Q: What does r2SCAN give for a Zn atom (bonded to 3 O; to 4 O without the defect; 2.32 Å from the defect) at an O vacancy (charge +2; the missing O was bonded to 4 Zn; nearest metals Zn at 2.1 Å, Zn at 2.3 Å, Zn at 2.3 Å, Zn at 2.4 Å and Zn at 2.9 Å) in amorphous Ga-Zn oxide (Ga:Zn = 1:5) (remark: such values missed their lab check; a learned potential made the glass)?
A: The ⁶⁷Zn C_Q is 54.8 MHz and the electric field gradient asymmetry parameter is 0.20.

Task: estimate the HSE06 result for a defect pair of substitutional C on the O site and substitutional Al on the Zr site in ordered Hf0.5Zr0.5O2 [Pc] (ordered alloy, ground-state structure in each charge state) (remark: the supercell may bias an open shell's anisotropy; not checked against measurements).
Answer: lowest principal elastic dipole moment at charge 0 (positive sign: defect expands the lattice) -0.2 eV, second-largest principal component of the elastic dipole tensor for charge state 0 (positive if the defect expands the lattice) 5.0 eV and largest eigenvalue of the defect force-dipole tensor at charge 0 (positive when the defect expands the lattice) 12.4 eV

Task: estimate the LAK on r²SCAN geometries result for an O atom (bonded to 3 In and 1 Zn; 2.91 Å from the defect) at an O vacancy holding two H (charge +2; as one H on metal and a hydroxyl; the missing O was bonded to 2 In and 1 Zn; nearest metals In at 2.1 Å, In at 2.1 Å, Zn at 2.6 Å, Zn at 3.6 Å and Zn at 3.6 Å) in low-density a-InGaZnO4 model with ρ = 5.53 g·cm⁻³ (remark: such values missed their lab check; a learned potential made the glass).
Answer: ¹⁷O quadrupole coupling constant (C_Q) -1.32 MHz

Q: What does PBEsol ΔSCF on r²SCAN+rVV10 geometries give for a C atom (in a molecule with no bond to the surface; bonded to 3 H and C) of intact adsorbed BuPO3H2 on a-SiO2 (4.1 OH/nm²) (surface coverage 0.69 nm⁻²) (remark: its lab check passed, but had no case like this; one small patch, and a learned potential made the glass; the surface is metastable, as it has a lower form)?
A: The E_B(C 1s) (adsorbate-free surface E_vac = 0, calibrated to one experimental line) is 289.75 eV.

Task: estimate the LDA result for t-HfO2:Gd (P42/nmc) with 6.25% Gd on the cation sublattice and 1.56% charge-compensating V_O on the O sublattice (in-plane cell vectors of the polar phase's (001) plane scaled by +1% biaxial strain, own orientation of lowest energy, one special quasi-random Hf30Gd2O63 cell) (remark: not checked against measurements; the tetragonal cell is distorted, and is tetragonal only on average).
Answer: shortest axis of the pseudocubic unit cell 5.046 Å, intermediate pseudo-cubic cell parameter 5.122 Å and longest edge of the pseudocubic cell 5.251 Å

Task: estimate the ωB97M-V//ωB97X-D3(BJ) result for the gas-phase dissociation SiMe(SiH3)⁻ → Si(SiH3)⁻ + CH3 (remark: not checked against measurements).
Answer: energy of dissociation at 0 K 2.67 eV

Q: What does optB88-vdW//rev-vdW-DF2 give for the formation of Mo(acac)* and acac* from Mo(acac)2* on Mo(321) (acac: acetylacetonate) (remark: the same calculation in rev-vdW-DF2 missed its lab check; an earlier saddle may be higher)?
A: The E_TS − E_IS, with the adsorbed reactant as initial state is 0.21 eV.

Q: What does B2GP-PLYP-D3(BJ)//ωB97X-D3(BJ) give for the gas-phase dissociative ionization e⁻ + RhMe(CO) → RhMe⁺ + CO + 2 e⁻ (remark: not checked against measurements; spin-contaminated)?
A: The thermochemical threshold E_th(0 K) is 10.37 eV.

Q: What does ωB97M-V/C-PCM//B3LYP-D4 give for the aqueous cleavage of the Si-Cl bond of Si(SiH3)3-Cl (a cluster model of silicon after a halogen's etch) by F⁻ (no further explicit waters, etchant at 1 mol/L, direct path with no adduct) (remark: this method missed its lab check; the change with temperature is unreliable; rough, as its top isn't a saddle; with so few waters the separated reactants lie too high, so the etchant seems too reactive)?
A: The log10 of the Eyring rate constant per bond (s⁻¹) at 80 °C and 1 M etchant is 9.2.

Task: estimate the ωB97M-V/C-PCM//B3LYP-D4 result for the cleavage of the Ge–Ge bond in GeH(GeH3)2-GeH3 (Ge cluster model) by HF in aqueous solution (with 3 extra water molecules treated explicitly, 1 mol L⁻¹ etchant, direct pathway involving no adduct) (remark: this method missed its lab check; the change with temperature is unreliable; ωB97M-V's barriers for Ge and SiGe are far above those from measured etch rates).
Answer: log10 of the Eyring rate constant per bond (s⁻¹) at 80 °C and 1 M etchant -14.9

Task: estimate the scalar-relativistic MP2 result for the nickel–bismuth neutral-atom pair in isolation (lowest-energy state found, with respect to the isolated atoms) (remark: not checked against measurements; lacks spin-orbit coupling, which matters here; far from CCSD(T), as second order isn't enough).
Answer: V(r = 1.5 Å) 17.20 eV, V(r = 1.6 Å) 9.074 eV and V(r = 1.8 Å) 0.574 eV

Q: What does PBE0-D3(BJ) give for gaseous Al(C2H5)Br2?
A: The μ is 2.04 D, the HOMO energy level is -8.14 eV, the calculated frontier orbital energy gap is 7.03 eV, the ZPE is 176.4 kJ/mol and the absolute entropy at 298 K and standard pressure is 388 J/(mol K).

Q: What does ωB97X-D3(BJ) give for gaseous SnHMe (name: hydrido(methyl)tin)?
A: The charge on the Sn atom from Hirshfeld population analysis (HPA) is 0.31 e, the net Hirshfeld charge on the single-atom hydrogen ligand of the central tin is -0.14 e and the Hirshfeld (stockholder) charge of the coordinated methyl group is -0.17 e.

Task: estimate the r2SCAN result for diffusion of the Si self-interstitial along the (103)[010] symmetric tilt grain boundary in C11b WSi2 (remark: not checked against measurements).
Answer: E_seg relative to the same defect in bulk WSi2 (negative = bound) -1.71 eV

Q: What does transition-state theory with Eckart tunneling on r²SCAN-D4//ωB97X-D3(BJ) give for the gas-phase ligand exchange Ru(EtCp)2 + AlH3 → RuH(EtCp) + AlH2(EtCp) (remark: not checked against measurements; in ωB97M-V at 300 °C it's limited by the products' separation, so only an upper bound)?
A: The log10 rate constant (cm3 molecule-1 s-1, 100 °C, high-P limit) is -43.3, the log10 rate constant (cm3 molecule-1 s-1, 200 °C, high-P limit) is -35.3, the log10 rate constant (cm3 molecule-1 s-1, 300 °C, high-P limit) is -30.0 and the log10 rate constant (cm3 molecule-1 s-1, 400 °C, high-P limit) is -26.4.

Q: What does LC-ωPBE-D3(BJ)/SMD//B3LYP-D4 give for the aqueous cleavage of the Si-O bond of Si(OH)2F-OSiH3 (a cluster model of SiO2) by NH2OH (by its O) (3 further explicit waters, etchant at 1 mol/L, associative path) (remark: this method missed its lab check)?
A: The ΔG of the reactant complex vs. separated reactants (25 °C) is 13.1 kJ/mol, the activation free energy from the separated reactants to the first transition state (Si–O bond formation) at 25 °C is 39.5 kJ/mol, the Gibbs free energy of the first intermediate (adduct) relative to the separated reactants at 25 °C is 14.0 kJ/mol, the relative Gibbs energy of TS2 (hydrogen transfer, 25 °C, separated reactants as zero) is 67.7 kJ/mol, the free energy of intermediate 2 (an adduct) with respect to the isolated reactants at 25 °C is 67.9 kJ/mol and the free energy of the third transition state (Si-O bond breaking) with respect to the isolated reactants at 25 °C is 80.6 kJ/mol.

Q: What does r²SCAN on r²SCAN+rVV10 geometries give for a free-standing HfO2 slab (parent phase: tetragonal P42/nmc, orientation: (001), cation layers: 6) (bare slab, lateral cell dimensions optimized, areas based on the original cut, indices in the 3.6 × 3.6 × 5.2 Å basis) (remark: not checked against measurements)?
A: The energy of the parent bulk crystal relative to the bulk monoclinic (P21/c) phase is 147.5 meV per cation.

Q: What does B2GP-PLYP-D3(BJ)//ωB97X-D3(BJ) give for the gas-phase dissociative electron attachment e⁻ + In(O)H → InH⁻ + O (remark: not checked against measurements)?
A: The thermochemical threshold E_th(0 K) is 3.19 eV.

Q: What does r²SCAN with HSE06 band edges + a polaron self-interaction correction give for substitutional Y on the B site in BN [F-43m] (remark: not converged with the cell's size; less sure for a partly filled d or f shell; the host's gap may be too narrow)?
A: The (+1/0) thermodynamic transition level above the valence band edge is 0.63 eV and the (+1/0) thermodynamic transition level below the conduction band edge is 5.16 eV.

Q: What does PBE0-D3(BJ)//ωB97X-D3(BJ) give for the gas-phase dissociative electron attachment e⁻ + GaH2(NiPr2) → GaH2 + NiPr2⁻ (remark: not checked against measurements)?
A: The thermochemical threshold E_th(0 K) is 2.60 eV.

Q: What does PBEsol give for substitutional Rh in hexagonal close-packed Ru (remark: this method missed its lab check)?
A: The relaxation volume ΔV_rel is 0.1 Å³, the slope of the defect formation energy versus biaxial strain in the (001) plane (tensile positive) is -1 meV/% and the ∂E_form/∂ε for [100] uniaxial loading with free lateral relaxation, tensile strain positive is 0 meV/%.

Task: estimate the r²SCAN+rVV10 result for cerium-doped Hf0.5Zr0.5O2 in the polar Pca2_1 phase, Ce on 6.25% of cation sites (in-plane cell vectors of the polar phase's (001) plane scaled by +2% biaxial strain, own orientation of lowest energy, one special quasi-random Hf15Zr15Ce2O64 cell) (remark: not checked against measurements).
Answer: energy referenced to the polar Pca21 film -12.0 meV per formula unit

Q: What does HSE06 give for substitutional La on the Ga site in ordered Ga0.125Al0.875N [Cm] (alloy with ordered site occupancies)?
A: The minimum La–N interatomic distance in charge state +1 is 2.24 Å, the lanthanum displacement from the lattice site in the +1 charge state is 0.18 Å, the minimum La–N interatomic distance in charge state 0 is 2.25 Å and the lanthanum displacement from the lattice site in the 0 charge state is 0.01 Å.

Q: What does PBEsol give for the rutile polymorph of TiO2 ((001) film, 0% epitaxial strain, I212121 structure) (remark: not checked against measurements; its symmetry isn't settled)?
A: The softest optical mode frequency at Γ (24 atoms per cell, LO-TO splitting not included) is 8 1/cm and the maximum zone-center optical frequency ω_max for the 24-atom cell excluding LO-TO splitting is 795 1/cm.

Q: What does rev-vdW-DF2 give for the decomposition of surface-bound RuCl2(CO)3 to surface-bound RuCl2(CO)2 and CO on aluminum-terminated RuAl(100) (remark: this method missed its lab check; it probably has a faster way to split)?
A: The E_TS − E_IS, with the adsorbed reactant as initial state is 0.72 eV and the apparent activation energy relative to the gas-phase reactant is -3.74 eV.

Task: estimate the HSE06 (relaxed in HSE06) result for an interstitial N2 molecule in amorphous In-Ga-Zn oxide (In:Ga:Zn = 3:1:1) (at a site beside a void where it rests at charge 0 as an N2 molecule, with N bonded to no metal, and N bonded to no metal, Fermi level at the conduction band minimum, against N2 gas) (remark: a learned potential made the glass; not checked against measurements; without dispersion; one site in one model).
Answer: defect formation energy E^f[X^q] for q = 0 1.10 eV

Q: What does r²SCAN molecular dynamics give for the Si knock-on in SiC [P6_3mc] (one simulation of a 20.6 eV primary knock-on atom with 4 bonds to C on one of the crystallographically distinct 4H sites, supercell of 192 atoms at 0 K, launched in the [1 -0.01 -0.99 -0.23] direction, 4° from head-on to a bonded atom, along a line missing the carbon atom 1.9 Å ahead by 0.1 Å)?
A: The kinetic energy of the primary knock-on atom at 3.78 fs is 16.57 eV, the kinetic energy of the primary knock-on atom at 5.7 fs is 10.77 eV, the kinetic energy of the primary knock-on atom at 7.75 fs is 4.88 eV, the kinetic energy of the primary knock-on atom at 11.5 fs is 1.08 eV, the kinetic energy of the primary knock-on atom at 16.66 fs is 0.22 eV and the kinetic energy of the primary knock-on atom at 25.39 fs is 0.09 eV.

Task: estimate the r2SCAN result for the non-dissociated screw dislocation in BP [F-43m] (1/2⟨110⟩ dislocation, line along ⟨110⟩, most stable core structure found, dipole array with a core–core distance of 16 Å) (remark: not checked against measurements; a split core, whose energy depends on the cell; the lowest core is split in two, so its energy depends on the cell).
Answer: core energy for a core radius of one Burgers vector 0.719 eV/Å and E/L (core + elastic) 1.614 eV/Å

Task: estimate the rev-vdW-DF2 result for adsorbed atomic O on Al-terminated Al3Ta(110) (remark: this method missed its lab check).
Answer: E_form using H2O gas and H2 gas as references -1.56 eV

Q: What does r²SCAN+rVV10 give for pseudomorphic Zn on Ta(110) (1 monolayer)?
A: The electronic work function (EWF) is 4.51 eV, the shortest bond from the contact layer to a substrate Ta atom is 2.70 Å, the Bader atomic charge averaged over the first layer is -0.23 e and the unsigned Hirshfeld spin moment per atom in the outermost layer is 0.00 Bohr magnetons.

Q: What does HSE06 ΔSCF on r²SCAN geometries give for an O atom (of a hydroxyl; neighbours Zn at 1.98 Å (which has 5 O), In at 2.15 Å (6 O); H at 0.982 Å; 0.98 Å from the defect) at interstitial H (charge -1; as a hydroxyl; nearest metals Zn at 2.4 Å, In at 2.7 Å, In at 2.8 Å, Ga at 2.8 Å and Ga at 3.0 Å) in amorphous oxide with a metal composition of In:Ga:Zn = 1:3:2 (remark: a learned potential made the glass; it may ionize in a larger cell; metals trap two of the electrons, and in HSE06 such forms are almost never as stable as charge +1; without the cell's charged background, about 0.2 eV higher per unit of positive charge)?
A: The O 1s XPS binding energy shift vs. the mean over O atoms in the defect-free film is 0.59 eV.

Q: What does PBEsol + Landauer transport give for Σ11 (113)[1-10] symmetric tilt grain boundary of CaF2-structured CoSi2 with substitutional Mn on Co sites (areal solute density 1.07 atoms/nm²) (remark: the same calculation in r2SCAN missed its lab check on pure metals' clean boundaries; the functionals differ widely on the added resistance; what a magnetic solute adds depends strongly on the functional; the functionals differ on the solute's moment; may not be converged)?
A: The ΔRA relative to the clean boundary is 0.020 fΩ m², the RA product is 1.89 fΩ m², the mean electron reflectivity is 60.5 % and the Landauer conductance per unit area is 0.3204 ×10¹⁵ S/m².